Formula & Case & Functional & Remark & ¹⁷O quadrupolar coupling constant C_Q [MHz] \\
\hline
non-crystalline In-Zn oxide of metal composition In:Zn = 1:5 & O atom (bonded to 1 In and 3 Zn at 1.95 to 2.13 Å), defect-free, melt-quenched sample 5 & HSE06 on r2SCAN geometries & such values missed their lab check; a learned potential made the glass & -2.61 \\
non-crystalline In-Zn oxide of metal composition In:Zn = 1:2 & O atom (bonded to 1 In and 3 Zn; 3.26 Å from the defect) at interstitial H (charge -1; as H on metal; nearest metals Zn at 1.6 Å, In at 1.8 Å, Zn at 2.4 Å, Zn at 2.9 Å and Zn at 3.1 Å) & LAK on r2SCAN geometries & such values missed their lab check; a learned potential made the glass; usually not the lowest form at this charge & -2.62 \\